DFT results

Co3Ni2Si10 in I4/mmm | r2SCAN+rVV10 | density of states within about 0.4 eV of the Fermi energy 0.196 states/eV per atom
BiSn$_3$Ni$_{12}$ in P4/mmm | LDA (VWN) | density of states within about 0.4 eV of the Fermi energy 0.624 states/eV per atom
Rh$_5$VSc$_2$B$_2$ in P4/mbm | r2SCAN+rVV10 | density of states within about 0.4 eV of the Fermi energy 0.389 states/eV per atom | spin polarization around the Fermi energy 39.36 % | highest spin magnetic moment among all atomic sites 1.304 μB
YBaP$_2$O$_8$ in P$\bar{3}$m1, phosphorus-site sulfur, sublattice concentration 1/6 | r2SCAN | density of states within about 0.4 eV of the Fermi energy 0.661 states/eV per atom
SrRh6Ge3Si in P-6m2, neutral C interstitial, 33-atom cell | r2SCAN | density of states within about 0.4 eV of the Fermi energy 0.362 states/eV per atom
Co$_8$FeS$_8$ in Fm$\bar{3}$m | HSE06 | density of states within about 0.4 eV of the Fermi energy 0.346 states/eV per atom
Pd$_3$V$_{13}$ in Amm2 | r2SCAN | density of states within about 0.4 eV of the Fermi energy 0.988 states/eV per atom
Ta2Si in Pnma, Ru substituting for Ta (10-fold site), 1 in 16 | r2SCAN+rVV10 | density of states within about 0.4 eV of the Fermi energy 0.456 states/eV per atom
Pd$_2$BaSb$_2$ in P4/nmm, antimony-site lead (4-fold site), sublattice concentration 1/12 | mBEEF | density of states within about 0.4 eV of the Fermi energy 0.505 states/eV per atom
Ag$_8$As in I4/mmm, silver-site gold (next to 10 Ag and 2 As), sublattice concentration 1/24 | r2SCAN | density of states within about 0.4 eV of the Fermi energy 0.290 states/eV per atom
NbZr$_2$Hf$_2$N$_5$ in I4mm, nitrogen-site phosphorus (next to 4 Hf and 2 Zr), sublattice concentration 1/25 | HSE06 | density of states within about 0.4 eV of the Fermi energy 0.251 states/eV per atom
Au$_4$YMg$_2$Sr in R$\bar{3}$m | r2SCAN | density of states within about 0.4 eV of the Fermi energy 0.489 states/eV per atom
Al$_3$Zn$_2$Y$_3$ in Cmcm | r2SCAN+D3(BJ)-ATM | density of states within about 0.4 eV of the Fermi energy 0.627 states/eV per atom
CaLa2SnN in P4/mmm, neutral La vacancy, 30-atom cell | r2SCAN-L | density of states within about 0.4 eV of the Fermi energy 0.363 states/eV per atom
GaZnTi$_6$ in P4/mmm | MS1 | density of states within about 0.4 eV of the Fermi energy 1.069 states/eV per atom
RuCu$_7$V in Imm2 | r2SCAN | density of states within about 0.4 eV of the Fermi energy 0.492 states/eV per atom | ΔH$_{mix}$ relative to VRu$_8$ (I4/mmm) and VCu$_8$ (I4/mmm) 13.12 meV per atom
MoWTaP$_3$ in R3, tantalum-site zirconium, sublattice concentration 1/4 | HSE06 | density of states within about 0.4 eV of the Fermi energy 0.376 states/eV per atom
Pd$_4$SrSi$_2$ in P4$_2$/mnm | HSE06 | density of states within about 0.4 eV of the Fermi energy 0.383 states/eV per atom
Pd$_5$Ca$_6$ in C2/m, palladium-site copper (site 1 of 3), sublattice concentration 1/15 | r2SCAN | density of states within about 0.4 eV of the Fermi energy 0.370 states/eV per atom
L11 CuPt in R$\bar{3}$m, platinum-site tin, sublattice concentration 1/16 | HSE06 | density of states within about 0.4 eV of the Fermi energy 0.353 states/eV per atom
BiAu$_2$Mg in P4/mmm, neutral vacant bismuth site, cell size N$_{atoms}$ = 32 | PBEsol | density of states within about 0.4 eV of the Fermi energy 0.357 states/eV per atom
NbTa$_2$HfC$_4$ in Pmm2 | PBEsol | density of states within about 0.4 eV of the Fermi energy 0.315 states/eV per atom
Hg$_2$Rh in P4/mmm, neutral vacant mercury site, cell size N$_{atoms}$ = 24 | LDA | density of states within about 0.4 eV of the Fermi energy 0.517 states/eV per atom
Ru4IrNi2 in P3m1, Pt substituting for Ru (site 5 of 8), 12.5% Pt | LDA | density of states within about 0.4 eV of the Fermi energy 1.180 states/eV per atom